Formula & Space group & Case & Method & Result \\
\hline
Y4BiSb3 & Cmmm & at 4 GPa & LAK & density of states N(E) averaged over approximately EF ± 0.2 eV 0.120 states/eV per atom \\
La2FeGaC & P4/mmm, #123 & using the Sc2FeGaC cell parameters & optB86b-vdW & density of states N(E) averaged over approximately EF ± 0.2 eV 0.789 states/eV per atom; largest atomic spin magnetic moment 0.000 Bohr magnetons \\
Cu2GaAlO2Se2 & C2 & - & SCAN & density of states N(E) averaged over approximately EF ± 0.2 eV 0.033 states/eV per atom \\
Fe6PtPd & Fm-3m, #225 & - & WC & density of states N(E) averaged over approximately EF ± 0.2 eV 1.054 states/eV per atom; spin polarization P close to the Fermi level -66.92 %; largest atomic spin magnetic moment 2.687 Bohr magnetons \\
TaSn2S6 & R-3, #148 & using the VSn2S6 cell parameters & HSE06+D3(BJ) & density of states N(E) averaged over approximately EF ± 0.2 eV 0.164 states/eV per atom \\
WAlO4 & Cmmm, #65 & -0.75% (001) biaxial strain & DFT (PBEsol) & density of states N(E) averaged over approximately EF ± 0.2 eV 0.216 states/eV per atom; energy relative to the unstrained structure 1.778 meV/atom; ⟨σ∥⟩ (tension positive) -3.893 GPa \\
D019 Ni3In & - & +4.5% biaxial strain in (0001), no Poisson relaxation & hybrid DFT (HSE06) & density of states N(E) averaged over approximately EF ± 0.2 eV 0.389 states/eV per atom; spin polarization P close to the Fermi level -42.38 %; largest atomic spin magnetic moment 0.708 Bohr magnetons \\
Ag5Si2 & P-1, #2 & - & DFT (PBEsol) & density of states N(E) averaged over approximately EF ± 0.2 eV 0.306 states/eV per atom \\
VPt2SSe5 & P3m1, #156 & - & rVV10 & density of states N(E) averaged over approximately EF ± 0.2 eV 0.408 states/eV per atom; spin polarization P close to the Fermi level 66.89 %; GH 24.18 GPa; aggregate Young's modulus Y (VRH) 62.94 GPa; elastic stiffness c11 126.7 GPa; elastic stiffness c12 59.71 GPa \\
Sr3Ga2As4 & C2/m, #12 & - & DFT (r2SCAN) & density of states N(E) averaged over approximately EF ± 0.2 eV 0.053 states/eV per atom \\
VZrPtSe6 & P3m1, #156 & - & DFT (LDA) & density of states N(E) averaged over approximately EF ± 0.2 eV 0.388 states/eV per atom; spin polarization P close to the Fermi level 62.26 %; largest atomic spin magnetic moment 1.254 Bohr magnetons \\
Li3In2 & R-3m & +1% biaxial strain in the (0001) plane & DFT (r2SCAN) & density of states N(E) averaged over approximately EF ± 0.2 eV 0.204 states/eV per atom; energy relative to the unstrained structure 0.808 meV/atom; ⟨σ∥⟩ (tension positive) 1.049 GPa \\